First-principles data

At the HISS level, Pd₂Cu₁₃ (space group P1̄) ((001)-plane biaxial strain: +3%) shows a density of states within about 0.4 eV of the Fermi level of 0.217 states/eV per atom. According to HSE06 hybrid DFT, Hf8NiAu3 (space group P4/mmm) has a density of states within about 0.4 eV of the Fermi level of 0.367 states/eV per atom. At the HSE06 hybrid DFT level, SnSTe (space group Pm) (Pm chemical order, 43% hetero-pairs) (remark: doubtful: a label or description may not fit the structure that was computed) shows a density of states within about 0.4 eV of the Fermi level of 0.159 states/eV per atom. According to HSE06 hybrid DFT, Ni3GeS4 (space group Fmm2) has a density of states within about 0.4 eV of the Fermi level of 0.555 states/eV per atom. At the rev-vdW-DF2 level, ordered SnVS₀.₅Se₃.₅ (space group P3m1) shows a density of states within about 0.4 eV of the Fermi level of 0.612 states/eV per atom, a spin polarisation near the Fermi level of -5.57 % and a largest spin moment on one atom of 0.743 μB. According to WC, Ni₃PO₇ (space group R3m) (remark: not the ground state; doubtful) has a density of states within about 0.4 eV of the Fermi level of 0.668 states/eV per atom. At the GGA-PBEsol level, MnCo₃Al₂Ga₂ (space group P4mm) shows a density of states within about 0.4 eV of the Fermi level of 0.520 states/eV per atom, a spin polarisation near the Fermi level of -6.06 %, a largest spin moment on one atom of 2.292 μB and an energy relative to the P4/mmm order with 8% unlike pairs of -11.39 meV/atom. At the r2SCAN meta-GGA level, Ti₃RuCoCu (space group I4/mmm) (I4/mmm chemical order, 80% hetero-pairs) shows a density of states within about 0.4 eV of the Fermi level of 0.752 states/eV per atom, a spin polarisation near the Fermi level of 19.63 % and a largest spin moment on one atom of 1.297 μB. At the r2SCAN meta-GGA level, Ta₂CrGe₃C₆ (space group P3m1) shows a density of states within about 0.4 eV of the Fermi level of 0.262 states/eV per atom, a spin polarisation near the Fermi level of 2.74 %, a shear modulus (Hill average) of 93.82 GPa, a Young's modulus (Hill average) of 240.0 GPa, an elastic constant C11 of 354.5 GPa and an elastic constant C12 of 105.0 GPa. According to r2SCAN meta-GGA, ordered MnPt₅As₀.₅P₀.₅ (space group I4/mmm) (non-spin-polarized) has a density of states within about 0.4 eV of the Fermi level of 1.216 states/eV per atom and an energy relative to the ferromagnetic start of 3211 meV per Mn atom. At the r2SCAN meta-GGA level, TiWS₂Se₂ (space group P3̄m1) shows a density of states within about 0.4 eV of the Fermi level of 0.248 states/eV per atom. At the GGA-PBEsol level, V₄Ru₈Ga₃Si (space group Pmmm) (-1% [010] uniaxial strain) shows a density of states within about 0.4 eV of the Fermi level of 0.557 states/eV per atom, an energy relative to the unstrained cell of 1.380 meV/atom and a uniaxial stress, positive in tension of -3.157 GPa. At the r2SCAN+rVV10 level, Sr₂NiO₃I (space group P4/nmm) shows a density of states within about 0.4 eV of the Fermi level of 0.408 states/eV per atom, a spin polarisation near the Fermi level of 33.30 % and a largest spin moment on one atom of 0.973 μB. According to r2SCAN meta-GGA, Co₂AlSi (space group Fm3̄m) (moments aligned ferromagnetically) has a density of states within about 0.4 eV of the Fermi level of 0.266 states/eV per atom, a spin polarisation near the Fermi level of 54.03 %, a shear modulus (Hill average) of 122.7 GPa, a Young's modulus (Hill average) of 310.4 GPa, an elastic constant C11 of 347.2 GPa and an elastic constant C12 of 157.3 GPa. At the GGA-PBEsol level, FeIr₂Al₄ (space group P4₂/mmc) shows a density of states within about 0.4 eV of the Fermi level of 0.358 states/eV per atom and an energy relative to the I4/mmm order of -10.98 meV/atom. According to r2SCAN+SOC, IrGe (space group Pnma) has a density of states within about 0.4 eV of the Fermi level of 0.512 states/eV per atom.